1. Zr₅C₃N₂ [R3̄m]: DFT-r2SCAN states at the Fermi level 0.21 per eV per atom